First-principles data

| Formula | Case | Method | Remark | Barrier to pass through the sheet from its deepest physisorption well [eV] |
|---|---|---|---|---|
| single NH3 molecule + free-standing monolayer h-BN with an 16-atom, four-ring pyrene-shaped pore and 10 rim atoms each terminated by one H | relaxed defect with distinct sides, one designated upper | RPBE-D3(0) on r2SCAN+rVV10 geometries | r2SCAN+rVV10 missed its lab check on the few such cases measured; partly strain, at r2SCAN+rVV10's lattice constant | 0.048 |